Computed values

## CoPdSi (P4/nmm), substitutional Ga impurity at the Si site (Ga$_\text{Si}$), 1 of 8 replaced
DFT-r2SCAN results
remark: doubtful
spin polarisation near the Fermi level: -34.90 %
net spin moment of the cell: 5.52 μB

## Mg4MnNi7 (C2221), middle pair
HISS results
remark: doubtful
spin polarisation near the Fermi level: -13.05 %
net spin moment of the cell: 15.17 μB

## Ca$_{2}$Cr$_{3}$O$_{8}$ (C2/m), neutral vacant Ca site (Va$_\text{Ca}$), 26-atom supercell
r²SCAN+rVV10 results
spin polarisation near the Fermi level: 100 %
net spin moment of the cell: 10 μB
largest spin moment on one atom: 1.867 μB

## ErCuGe (P63mc), (11-20) surface, 4.2 Å film
DFT-PBEsol results
spin polarisation near the Fermi level: -80.14 %
largest spin moment on one atom: 2.498 μB

## TaMn$_{2}$Si (Fm-3m), substitutional Ge impurity at the Si site (Ge$_\text{Si}$), 1 of 8 replaced
DFT-HSE06 results
spin polarisation near the Fermi level: -99.91 %
net spin moment of the cell: 8 μB

## LaYCo$_{2}$ (Amm2), (010) facet, 4.0 Å slab
DFT-PBEsol results
spin polarisation near the Fermi level: -30.39 %
largest spin moment on one atom: 0.742 μB

## RhCoPt$_{2}$ (R-3m), (11-20) facet, 4.0 Å slab
HSEsol results
remark: doubtful: the cells may be in different spin or electronic states, so their differences needn't come from the stated change
spin polarisation near the Fermi level: -24.07 %

## Fe$_{4}$Co$_{3}$PtNi$_{2}$ (P4mm), (110) facet, 6.0 Å slab
DFT-PBEsol results
remark: doubtful
spin polarisation near the Fermi level: -49.92 %

## CoPtNi2 (I-4m2)
DFT-r2SCAN results
spin polarisation near the Fermi level: -70.30 %
largest spin moment on one atom: 2.051 μB

## V$_{5}$Pd$_{7}$ (C2/m), (100) facet, 4.1 Å slab
DFT-r2SCAN results
spin polarisation near the Fermi level: 31.00 %
largest spin moment on one atom: 2.342 μB

## Ni13Au3 (Amm2), Li substituting for Au (next to 2 Au and 10 Ni), 1 in 6
DFT (LDA) results
remark: doubtful: the average over energy may be far from the value at the Fermi level itself, and can even change the other way
spin polarisation near the Fermi level: -58.00 %

## Fe2Pd8Sb (C2/m), (100) surface, 6.7 Å film
DFT-PBEsol results
remark: doubtful
spin polarisation near the Fermi level: -44.97 %

## Ti$_{4}$NiAgAl$_{6}$ (Imm2), neutral vacant Al site (Va$_\text{Al}$) (site 2 of 6), 24-atom supercell
DFT-r2SCAN results
spin polarisation near the Fermi level: -5.10 %
largest spin moment on one atom: 0.742 μB

## CrAl$_{8}$ (I4/mmm), (001) facet, 7.8 Å slab
r²SCAN+rVV10 results
remark: doubtful
spin polarisation near the Fermi level: 4.90 %

## Ni2Cu (I41/amd), (001) surface, 10.5 Å film
HISS results
remark: doubtful
spin polarisation near the Fermi level: 43.85 %

## MnAuAg (I4mm), (110) facet, 11.7 Å slab
DFT-r2SCAN results
remark: doubtful
spin polarisation near the Fermi level: -22.76 %